First-principles data

According to revPBE, GaAlWO6 (gallium aluminum tungsten oxide) (#113) (remark: doubtful) has an average high-frequency dielectric constant of 5.359.
At the LDA level, ordered Cd0.5Zn0.5S (#115) (+2% strain along [110], no Poisson relaxation) shows a directional harmonic mean hole mass ⟨1/m_h*⟩⁻¹ of 0.295 mₑ, a strain energy of 2.084 meV/atom and a uniaxial stress σ (positive in tension) of 1.836 GPa.
According to GGA-PBEsol, In3Au3GaSb (indium gold gallium antimonide) (#160) (remark: doubtful: it relaxed to a cell whose proportions differ from the given one's by over 8%) has a DOS near E_F (about ±0.2 eV) of 0.411 states/eV per atom.
According to GGA-PBEsol, ordered Hf0.5Zr0.5O2 (#4) (-1.2% (001) biaxial strain) has a longest O bond length in the first coordination shell of 2.245 angstrom and an out-of-plane strain ε_⊥ for the (001) orientation of 1.190 %.